According to r2SCAN, the 119Sn nuclear gamma resonance (NGR) spectrum of Eu5Sn3S12 (Pmc21, no. 26) has an average isomer shift relative to CaSnO3 or SnO2 of 1.19 mm/s.
At the r2SCAN level, the 119Sn Mössbauer spectrum of MgSn5 (C2/m) shows an average isomer shift relative to CaSnO3 or SnO2 of 2.84 mm/s.
At the r2SCAN level, the 119Sn nuclear gamma resonance (NGR) spectrum of La4AgSn8 (Pmm2, no. 25) shows an average isomer shift relative to CaSnO3 or SnO2 of 2.15 mm/s.
According to r2SCAN, the 119Sn nuclear gamma resonance (NGR) spectrum of ordered Ba0.8Sr0.2SnO3 (R-3m, no. 166) has an average isomer shift relative to CaSnO3 or SnO2 of 0.00 mm/s.
According to r2SCAN, the 119Sn nuclear gamma resonance (NGR) spectrum of Tm6Ni2Sn (Immm, no. 71) has an average isomer shift relative to CaSnO3 or SnO2 of 1.77 mm/s.
According to r2SCAN, the 119Sn Mössbauer spectrum of Ba3NiSn4 (Pmmn) has an average isomer shift relative to CaSnO3 or SnO2 of 2.14 mm/s.
According to r2SCAN, the 119Sn nuclear gamma resonance (NGR) spectrum of Ca2Pt4ZnSn3 (P-4m2, no. 115) has an average isomer shift relative to CaSnO3 or SnO2 of 1.61 mm/s.
According to r2SCAN+rVV10, the 119Sn nuclear gamma resonance (NGR) spectrum of ordered SnI0.5Cl1.5 (C2/m, no. 12) has an average isomer shift relative to CaSnO3 or SnO2 of 3.96 mm/s.